{"compound": "CaYRh4Ge4", "space_group": "Cmmm", "method": "r²SCAN", "DOS within ~0.4 eV of E_F [states/eV per atom]": 0.417}
{"compound": "InZn3Y4", "space_group": "R-3m", "method": "BEEF-vdW", "DOS within ~0.4 eV of E_F [states/eV per atom]": 0.832}
{"compound": "AlCo2Si2", "space_group": "P-3m1", "system": "Zn on the Al site (Zn_Al), 1 of 9 replaced", "method": "r²SCAN", "DOS within ~0.4 eV of E_F [states/eV per atom]": 0.353}
{"compound": "Al2Y3", "space_group": "P4/mbm", "system": "neutral Al-on-Y antisite (Al_Y) (4-fold site), 30-atom simulation cell", "method": "r2SCAN+SOC", "DOS within ~0.4 eV of E_F [states/eV per atom]": 0.910}
{"compound": "Nb8As3P5", "space_group": "Pmm2", "system": "Ta substituting for Nb (site 8 of 8), 6.25% Ta", "method": "r2SCAN-L", "DOS within ~0.4 eV of E_F [states/eV per atom]": 0.282}
{"compound": "NiRh4", "space_group": "I4/m", "method": "BEEF-vdW", "DOS within ~0.4 eV of E_F [states/eV per atom]": 1.565}
{"compound": "Y3LaCa3Te8", "space_group": "R-3m", "system": "neutral Ca vacancy defect (v_Ca), 30-atom simulation cell", "method": "HSE12", "DOS within ~0.4 eV of E_F [states/eV per atom]": 0.231}
{"compound": "CuPd3Pt2", "space_group": "P4/mmm", "method": "PBEsol", "DOS within ~0.4 eV of E_F [states/eV per atom]": 1.342, "shear modulus (VRH average) [GPa]": 67.89, "VRH Young's modulus [GPa]": 185.1, "c11 [GPa]": 340.9, "c12 [GPa]": 144.4, "c13 [GPa]": 199.1}